OH-covered amorphous SiO₂ (4.1 nm⁻²), etch step (*O)2SiF2 + HF(g) + HF(g) → (*O)SiF3 + *OH + HF(g) (HF breaking the Si-O back bond, with a second HF as the proton's relay), initial Si site coordination: 2 F at 1.58/1.58 Å + 2 O at 1.59/1.61 Å, A_cell = 1.45 nm² | RPBE//r²SCAN+rVV10 (remark: r2SCAN+rVV10 missed its lab check on barriers; a better way to the gas may need less; one patch of a glass that a learned potential made; one site of one small amorphous model; the reference surface relaxed to a lower form; the surface is metastable, as it has a lower form) | overall activation energy with desorption included, taken as the largest climb from any state to a later one: 1.22 eV